Calculated properties

Crystal, Symmetry, Theory, Wavelength (dip in reflectance) [nm], Reflectance (dip in reflectance) [%]
BaRh4Bi12, Im-3, r²SCAN+rVV10, 400, 54
La4AuTe2Se, P2/m, r²SCAN+rVV10, 520, 18
IrCo2Fe, P4/mmm, r²SCAN, 500, 51
YZrAs, P4/nmm, r²SCAN, 530, 39
Pd12Mg3Y, P4/mmm, r²SCAN, 660, 52
MnNi5, P-62m, r²SCAN, 460, 54
Pt4YCa, F-43m, r²SCAN, 660, 51
SnIn3Sr, Cmcm, r²SCAN, 650, 59